Calculated properties

r²SCAN run on gallium zinc oxide (amorphous, 1 Ga per 2 Zn), Zn atom (bonded to 4 O; 3.74 Å from the defect) at interstitial H (charge -1; as a hydroxyl; nearest metals Ga at 2.3 Å, Ga at 2.5 Å, Ga at 2.6 Å, Zn at 3.1 Å and Zn at 3.1 Å) (remark: such values missed their lab check; a learned potential made the glass; metals trap two of the electrons, and in HSE06 such forms are almost never as stable as charge +1) finished: ⁶⁷Zn quadrupolar coupling constant C_Q = 14.2 MHz, asymmetry η_Q of the quadrupole coupling tensor = 0.57
ωB97X-D3(BJ) run on gaseous W(NO)⁺, quintet, cation of: nitrosyltungsten (remark: a ground state's spin is unsure) finished: energy of zero-point vibrations = 0.186 eV
harmonic transition-state theory on rev-vdW-DF2 run on reaction Hacac* → acac* + H* on Sc/Si-terminated ScSi(010) (axes c < a < b), Hacac: acetylacetone (enol), acac: acetylacetonate (remark: this method missed its lab check on barriers; the program warned about an electronic state) finished: log10 of the rate constant of the forward reaction in s⁻¹ at 200 °C = 6.1, log10 of the rate constant of the forward reaction in s⁻¹ at 300 °C = 7.3, log10 of the rate constant of the forward reaction in s⁻¹ at 400 °C = 8.2, common logarithm of the rate constant of the back reaction in s⁻¹ per site, at 300 °C and unit coverages = -0.6, reactive sticking coefficient at 300 °C (log10) = 0.0
r²SCAN run on Au (Fm-3m), jump of one solute Ga atom into a neighboring Au vacancy, 2.92 Å jump with fractional vector 0, 0.5, 0.5 (remark: not checked against measurements) finished: forward hop barrier = 0.08 eV
r2SCAN-D4//ωB97X-D3(BJ) run on gas-phase electron-impact dissociative ionization MoCl(CO)₄ + e⁻ → CO⁺ + MoCl(CO)₃ + 2e⁻ (remark: not checked against measurements) finished: thermodynamic threshold (T = 0 K) = 15.00 eV
r²SCAN run on InGaZnO₄ quenched into the amorphous state at 270 K ps⁻¹, Ga atom (bonded to 4 O at 1.84 to 1.91 Å), defect-free, melt-quenched sample 5 (remark: such values missed their lab check; a learned potential made the glass) finished: ⁷¹Ga quadrupole coupling C_Q (eQV_zz/h) = 18.0 MHz, asymmetry η_Q of the quadrupole coupling tensor = 0.66
r²SCAN run on diamond-cubic Ge (No. 227), hydrogen–boron complex (Hᵢ–B_Ge), most stable configuration of each charge state finished: V_rel (q = 0) = -9.9 Å3, rate of change of formation energy with (001) in-plane biaxial tensile strain at charge 0 = 58 meV/%, rate of change of the formation energy with uniaxial-stress tensile strain along [110], q = 0, lowest value over orientations = 10 meV/%, strain derivative of the defect formation energy for uniaxial stress along [110] (tensile strain positive), charge state 0, maximum over defect orientations = 47 meV/%
RPBE//r2SCAN+rVV10 run on bare W(110), reaction F* + BF2* → BF3 (ligand's removal by a reducing agent's fragment; following BF3 → BF2* + F*; the grafted B is bonded to two W of the surface), 1.13 nm² cell (remark: not checked against measurements; a higher saddle may lie on the way) finished: energetic span of the reaction path, desorption included (largest rise from any state to a later one) = 0.17 eV